First-principles data

| Formula | Space group | Theory | Average electron effective mass [m0] |
|---|---|---|---|
| HfP₂O₆ClF | P3m1 | HSE06+D3 | 1.02 |